DFT results

According to ωB97X-D3(BJ), gaseous VBr4⁻ (triplet, anion of: vanadium tetrabromide) has a center-to-ligand V-Br separation of 2.375 Å, a smallest angle between two V–Br bonds at the same V atom of 109 deg and a largest Br–V–Br bond angle of 110 deg.
According to PBE0-D3(BJ), gaseous VBr has a r(V-Br) between the central atom and the ligand of 2.371 Å, an IAO charge on the central V of 0.59 e and a Bader charge of the central V atom of 0.68 e.